La<sub>4</sub>Rh<sub>3</sub>Au (Pmm2)
functional: DFT-r2SCAN
volume per atom: 24.6 A^3/atom

ScHf3 (P63/mmc), (20-21) surface
functional: DFT-r2SCAN
surface energy γ: 1.84 J/m²

RbLuZnSe<sub>3</sub> (Cmcm)
functional: DD-RSH-CAM with spin-orbit coupling
calculated bandgap: 3.64 eV

KSr<sub>6</sub> (R-3)
functional: DFT-r2SCAN
crystallographic density D<sub>x</sub>: 2.30 g/cc
crystal binding energy relative to isolated atoms: 1.62 eV atom⁻¹
density of states at the Fermi energy: 0.68 per eV per atom

Mn<sub>2</sub>CoB<sub>2</sub> (Cmmm)
functional: DFT-r2SCAN
magnetic moment: 1.39 Bohr magnetons per atom

potassium tellurate(VI) (P2<sub>1</sub>/c)
functional: G0W0 with the Bethe-Salpeter equation (from r2SCAN)
calculated G0W0+BSE optical gap: 3.97 eV
lowest direct exciton energy (G0W0+BSE): 3.98 eV
lowest singlet exciton binding energy based on G0W0 quasiparticle energies: 1.25 eV

Ti(SeO<sub>3</sub>)<sub>2</sub> (P2<sub>1</sub>/c), gap: HSE06, wavelength: 589, thickness: 500
functional: r2SCAN with independent particles and HSE06's gap, at 589 nm
index of refraction at λ = 589 nm (if hν is below the direct bandgap): 2.104
refractive-index anisotropy Δn at 589 nm (when below the direct energy gap): 0.209

dicobalt silicide (Pnma)
functional: DFT-r2SCAN
middle principal plasma frequency normalised by the highest: 0.76
flat-surface solar absorptance: 42 %
daylight transmittance at a film thickness of 200 nm: 0.00 %
localized surface plasmon resonance quality factor −ε<sub>1</sub>/ε<sub>2</sub> at 555 nm: 0.13
reflectivity at 555 nm: 56 %
polarised reflectance contrast ΔR at 555 nm: 4 points

SmPdGa (101) (Pnma)
functional: DFT-r2SCAN
E<sub>vac</sub> − E<sub>F</sub>: 3.05 eV

Zr<sub>3</sub>Cu<sub>2</sub>Tl<sub>2</sub> (I4/mmm)
functional: DFT-r2SCAN
volume per atom: 20.4 A^3/atom

ferrotapiolite (ferrous tantalate)
functional: DFT-r2SCAN
G: 88 GPa
Young's modulus: 231 GPa

Mg2SeS (R3m)
functional: DFT-r2SCAN
G: 19 GPa
Young's modulus: 52 GPa

Rb<sub>2</sub>Te<sub>3</sub> (Pnma)
functional: strained cells' stresses (r2SCAN)
longitudinal elastic constant c<sub>l</sub> (input to AMSET): 23 GPa

Sr<sub>2</sub>BiScO<sub>6</sub> (P2<sub>1</sub>/c)
functional: DFT-r2SCAN
G: 78 GPa
Young's modulus: 197 GPa

TlFe<sub>2</sub>Cl<sub>6</sub> (100) (C2/c)
functional: DFT-r2SCAN
surface energy γ: 0.10 J/m²

HfSnO<sub>4</sub> (Cmmm)
functional: DFT-r2SCAN
lattice thermal conductivity along the a axis at 300 K from the Boltzmann transport equation with r2SCAN: 25.27 W/m-K
b-axis κ<sub>l</sub> at T = 300 K obtained by solving the BTE with the r²SCAN functional: 26.92 W/m-K
c-axis lattice thermal conductivity at 300 K from the Boltzmann transport equation with r2SCAN: 46.49 W/m-K
r2SCAN BTE mean free path Λ<sub>50</sub> at 50% thermal conductivity accumulation at 300 K: 75.0 nm
directionally averaged lattice thermal conductivity κ<sub>l</sub> at 300 K for a monoisotopic composition (Peierls–Boltzmann equation, r2SCAN): 33.52 W/m-K
four-phonon contribution to the total scattering rate of heat-carrying phonons at 300 K (BTE, r2SCAN): 3.7 %

CdRuO<sub>4</sub> (P2/c)
functional: DFT-r2SCAN
magnetic moment: 0.00 Bohr magnetons per atom

Ga<sub>4</sub>SiO<sub>8</sub> (C2/m)
functional: DFT-r2SCAN
lattice thermal conductivity along the a axis at 300 K from the Boltzmann transport equation with r2SCAN: 7.59 W/m-K
b-axis κ<sub>l</sub> at T = 300 K obtained by solving the BTE with the r²SCAN functional: 16.26 W/m-K
c-axis lattice thermal conductivity at 300 K from the Boltzmann transport equation with r2SCAN: 9.76 W/m-K
r2SCAN BTE mean free path Λ<sub>50</sub> at 50% thermal conductivity accumulation at 300 K: 37.0 nm
directionally averaged lattice thermal conductivity κ<sub>l</sub> at 300 K for a monoisotopic composition (Peierls–Boltzmann equation, r2SCAN): 11.40 W/m-K
four-phonon contribution to the total scattering rate of heat-carrying phonons at 300 K (BTE, r2SCAN): 5.5 %

SrMgGe (101) (Pnma)
functional: DFT-r2SCAN
surface energy γ: 0.70 J/m²

Ba<sub>2</sub>Al (C2/m)
functional: DFT-r2SCAN
volume per atom: 48.3 A^3/atom

Ca<sub>4</sub>PBr<sub>5</sub> (C2/m), temperature: 300, bands: hse06, carriers: electrons, doping: 19
functional: strained cells' levels (r2SCAN, without spin-orbit coupling)
electron deformation potential: 2.3 eV

MgGa<sub>2</sub>SiN<sub>4</sub> (Pmn2<sub>1</sub>)
functional: DD-r2SCANH with spin-orbit coupling
DD-r²SCANH direct–fundamental gap difference E<sub>g</sub>,dir − E<sub>g</sub>: 0.08 eV

Tl<sub>2</sub>Cu<sub>2</sub>SnS<sub>4</sub> (Ibam)
functional: DFT-r2SCAN
G: 13 GPa
Young's modulus: 34 GPa

HfV<sub>3</sub>O<sub>9</sub> (Cc)
functional: r2SCAN+U
remark: the magnetic order is undecided
highest magnetic moment on any atom: 0.58 μB
magnetization: 0.05 T
FM stabilisation energy against the most favourable competing order: 0.0 meV per magnetic atom